Formula & Space group & Theory & Highest polar longitudinal frequency [cm-1] \\
\hline
nickel(II) pyrovanadate & P21/c, monoclinic & r2SCAN+U and HSE06 & 1000 \\
KHo2CuSe4 & Cmcm, orthorhombic & r2SCAN and r2SCAN+rVV10 & 221 \\
columbite-type manganese(II) tantalate & - & r2SCAN+U and HSE06 & 877 \\
rubidium germanium triiodide & P212121, orthorhombic & r2SCAN and r2SCAN+rVV10 & 172 \\
ordered Hg0.5Cd0.5Te & Cm, monoclinic & r2SCAN and r2SCAN+rVV10 & 158 \\
KNdSiS4 & P21, monoclinic & r2SCAN and r2SCAN+rVV10 & 596 \\
MgMnO(PO4) & Cc, monoclinic & r2SCAN+U and HSE06 & 1150 \\
Ag2GeF8 & C2/m, monoclinic & r2SCAN+rVV10 and HSE06 & 665 \\
ZnVO3 & P-1, triclinic & r2SCAN+U and HSE06 & 856 \\
rubidium hexachloroplatinate(IV) & Fm-3m, cubic & r2SCAN and r2SCAN+rVV10 & 340 \\
CsNaS & P4/nmm & r2SCAN and r2SCAN+rVV10 & 269 \\
RbIO2F2 & Pca21 & r2SCAN meta-GGA & 858 \\
GaC4N2H4Cl3 & C2/c, monoclinic & r2SCAN and r2SCAN+rVV10 & 3204 \\
Yb2Ru2O7 & Fd-3m & PBEsol+U & 694 \\
FeB2 & Pnma & r2SCAN meta-GGA & 947 \\
Cs3MnCl5 & I4/mcm, tetragonal & r2SCAN+U+rVV10 and HSE06 & 323 \\
NaLaCoWO6 & P21, monoclinic & r2SCAN+U and HSE06 & 896 \\
Sc6ReO12 & R-3, rhombohedral & r2SCAN and HSE06 & 786 \\
KAuSe & Cmcm, orthorhombic & r2SCAN and r2SCAN+rVV10 & 246 \\
Gd6IrO12 & R-3 & r2SCAN and PBEsol+U & 628 \\
YAlS3 & Pnma & r2SCAN meta-GGA & 421 \\
GaRuF6 & R-3, rhombohedral & r2SCAN and HSE06 & 655 \\
CuGaTeSe & I212121, orthorhombic & r2SCAN and r2SCAN+rVV10 & 240 \\
stillwellite-type barium borophosphate & - & r2SCAN meta-GGA & 1249 \\
lithia & P42/mnm, tetragonal & r2SCAN meta-GGA & 780 \\
Na2Ca3Si3O10 & C2/c, monoclinic & r2SCAN meta-GGA & 1061 \\
GaPSe2S2 & P222, orthorhombic & r2SCAN and r2SCAN+rVV10 & 562 \\
NiCrO4 & Cmcm & r2SCAN+U and HSE06 & 1024 \\
CdZnS2 & Pmn21 & r2SCAN meta-GGA & 337 \\
potassium nonahydridorhenate(VII) & P-62m, hexagonal & r2SCAN meta-GGA & 2034 \\
LaCoF5 & C2/c, monoclinic & r2SCAN+U and HSE06 & 591 \\
zirconium phosphate sulfate & Cc, monoclinic & r2SCAN meta-GGA & 1272 \\